DFT results

ScCrPt<sub>4</sub>Ga<sub>2</sub> [P4/mmm]; r2SCAN; shear modulus: 64.9 GPa; Young's modulus: 174 GPa; Poisson ratio: 0.34; density: 13.9 g/cm³; hydrostatic bulk modulus: 186 GPa; universal anisotropy index: 1.2